DFT results

According to HSE06 (partly with r2SCAN force constants) + T-matrix and Boltzmann transport, Te_C in cubic diamond (carbon) (1×10²⁰ defects per cm³ in the -1 charge state, 1 unpaired spin each, Te displaced from the lattice site, without phonon-carrier scattering) (remark: the same calculation in r2SCAN missed its lab check on dopants that give free carriers; leaves out scattering by the defect's spin or reorientation; from a small supercell, whose images affect the defect strongly) has a lattice thermal conductivity at 200 K of 561 W/(m K), a lattice thermal conductivity at 400 K of 322 W/(m K) and a lattice thermal conductivity at 600 K of 306 W/(m K). At the ωB97M-V/SMD//B3LYP-D4 level, the aqueous cleavage of the Si-C bond of Si(OH)3-CH3 (a cluster model of a low-k organosilicate) by OH⁻ with N(CH3)4⁺ (3 further explicit waters, etchant at 1 mol/L, its parts already together, associative path) (remark: this method missed its lab check; the change with temperature is unreliable; B3LYP-D4 and ωB97M-V disagree, so the saddle may be misplaced) shows a Gibbs energy barrier at 80 °C (largest rise from the reactants or any minimum reached first) of 127.1 kJ/mol and a log10 of the Eyring rate per bond in s⁻¹ (80 °C, 1 mol/L of preassociated etchant) of -5.9. According to PBEsol on HSE06 geometries, the Fe_i–Zn_Si center in diamond cubic elemental silicon (charge 0, spin 2, about Cs symmetry, nucleus: Si with 4 Si at 2.36 to 2.41 Å and 1 Fe at 2.75 Å, 2.75 Å from the atom with the most spin) has a net spin on the atom (in its Voronoi cell) of 0.034 electrons. At the harmonic transition-state theory on r2SCAN+rVV10//rev-vdW-DF2 level, the decomposition of surface-bound CH2NH to surface-bound CH2N and hydrogen adatom on W(110) (remark: the same calculation in rev-vdW-DF2 missed its lab check on barriers) shows a log10 of the forward rate constant in s⁻¹ (200 °C) of 2.4, a log10 of the forward rate constant in s⁻¹ (300 °C) of 4.3, a log10 of the forward rate constant in s⁻¹ (400 °C) of 5.7, a log10 of the backward rate constant in s⁻¹ (300 °C, per site at unit coverages) of -2.2 and a log10 of the reaction probability per collision from the gas (300 °C) of 0.0. At the ωB97X-D3(BJ) level, the gas-phase reaction HN(CH3)2 + Si(OCH3)(OSiH3)3 → Si(OH)(OSiH3)3 + N(CH3)3 (second reactant: a molecular model of a methoxy group; surface modeled: silica) shows an activation entropy at 298 K and 1 bar (from separated reactants, singlet path) of -183.2 J/(mol K) and a zero-point contribution to the activation enthalpy (from separated reactants, singlet path) of 0.9 kJ/mol. At the r2SCAN meta-GGA level, wurtzite GaN with Li on 8.33% of the cation sites and Hf on 16.7% of the cation sites (stress-free, one quasi-random Ga36Hf8Li4N48 cell) (remark: not checked against measurements) shows a lattice constant a of 3.264 Å and a lattice constant c of 5.196 Å. At the harmonic transition-state theory on RPBE//rev-vdW-DF2 level, the reaction MoCp(NH)* → Mo(NH)* + (Cp)* on Mo/N-terminated β-Mo2N(001) (remark: the program warned about an electronic state; the saddle has no imaginary mode on a rigid slab; close to its periodic image, so may depend on the cell's size; a much lower path may exist; DFT didn't follow the whole path) shows a log10 of the backward rate constant in s⁻¹ (300 °C, per site at unit coverages) of 5.9. According to r2SCAN meta-GGA, an O atom (bonded to 1 In, 1 Ga and 1 Zn; 3.05 Å from the defect) at an O vacancy holding one H (charge +1; as H on metal; the missing O was bonded to 2 Ga and 1 Zn; nearest metals Ga at 1.8 Å, Zn at 2.0 Å, Ga at 2.8 Å, In at 2.9 Å and In at 3.4 Å) in am-InGaZnO4 (remark: not checked against measurements; a learned potential made the glass; includes a lasting rearrangement of the glass; without the cell's charged background, about 0.2 eV higher per unit of positive charge; with the core hole its sign may differ) has an initial-state O 1s binding-energy shift (relative to its element's mean in the defect-free film) of 0.38 eV and an initial-state O 1s binding-energy shift (relative to the same atom without the defect) of -0.01 eV.